First-principles data

Task: estimate the PBEsol result for K₄LiAg₃Ti₂S₈ (P1, No. 1) (remark: doubtful: the gap is so narrow that the bands may be inverted).
Answer: hole mass (harmonic mean over directions) 1.069 m_e

Q: What does PBEsol give for Ag₂InBSe₄ (I4̄, No. 82)?
A: The hole mass (harmonic mean over directions) is 0.611 m_e.

Task: estimate the PBEsol result for MgZn₂HgSeTe₃ (Pm, No. 6) (remark: doubtful).
Answer: hole mass (harmonic mean over directions) 0.428 m_e

Q: What does rev-vdW-DF2 give for Zr2O2TeS (Imma)?
A: The hole mass (harmonic mean over directions) is 0.510 m_e.